Computed values

r2SCAN meta-GGA run on β-Ge3N4 (P6_3/m, No. 176), Te_Ge center, 1 out of 12 finished: substitutional energy = 5.17 eV
HSE06 hybrid DFT run on Sc4SbTeS2 (P2/m, No. 10) finished: D(E) averaged from about 0.4 eV below to about 0.4 eV above EF = 0.353 states/eV per atom, polycrystalline shear modulus in the Voigt-Reuss-Hill approximation = 55.32 GPa, Hill Young's modulus EH = 136.7 GPa, highest zone-center phonon frequency of the computed cell = 339.9 1/cm, ν_VRH = 0.236, vL (polycrystal) = 5.726 km/s